The (101) face of Zr2TiAg [P4/mmm] (a half-occupied layer of Ti termination above Zr) was studied in r2SCAN, where its surface energy σ equals 1.76 J m-2.
The (100) face of γ-Bi2MoO6 (O termination above a half-occupied layer of O, Mo, 2 Bi, a half-occupied layer of O and 3 O) was studied in r2SCAN, where its surface energy σ equals 0.58 J m-2.
The (110) face of Ta4WMn [P4/mmm] (Ta4WMn termination above Ta4WMn) was studied in r2SCAN, where its surface energy σ equals 2.89 J m-2.
The (001) surface of Ba4Ru3O10 [Cmce] (ending in half a plane of O over RuO2) was studied in r2SCAN, where its surface energy σ equals 0.90 J m-2.
The (010) face of C9H11Cd2NO13 [P-1] (a half-occupied layer of H2O2 termination above H) was studied in r2SCAN+rVV10, where its surface energy σ equals 0.38 J m-2.
Within r2SCAN, the (100) face of LaCo4B4 [P42/n] (a half-occupied layer of La termination above Co) is found to have a surface energy σ of 1.77 J m-2.
Within r2SCAN+rVV10, the (10-12) face of Ba2CaTe3 [P-3m1] (Ba2CaTe3 termination above Ba2CaTe3) is found to have a surface energy σ of 0.39 J m-2.
The (100) face of LaIr2SnP [P4/nmm] (LaIr2SnP termination above LaIr2SnP) was studied in r2SCAN, where its surface energy σ equals 1.43 J m-2.
Within r2SCAN+rVV10, the (20-1) face of C6H8ClCuN2 [C2/c] (a half-occupied layer of H termination above NH, C, C, C, H, CuC, 2 H, HCl, CH, C, N, N, C, CH, HCl, 2 H, CuC, H, C, C, C, NH, 4 H and NH) is found to have a surface energy σ of 0.24 J m-2.
The (0001) surface of Sc4Ru3Al [R-3m] (ending in half a plane of Al over Sc) was studied in r2SCAN, where its surface energy σ equals 1.67 J m-2.
Within r2SCAN, the (100) face of LaAu3In4 [P4/mmm] (a half-occupied layer of Au2In2 termination above LaAuIn2) is found to have a surface energy σ of 0.87 J m-2.
Within r2SCAN, the (010) face of SrY2RhO6 [P21/c] (O termination above O, O and Y) is found to have a surface energy σ of 1.10 J m-2.